With DFT-HSE06, we obtain for an N dangling bond (backed by two Si) with added H near the interface of SiO2 on Si3N4 (0.4 Å deep in a-Si3N4, measured from interface 1) (remark: one site in one model; shallow levels aren't counted; a lower structure may be missing) a stable charge state across the a-Si3N4 band gap of 0.00 e.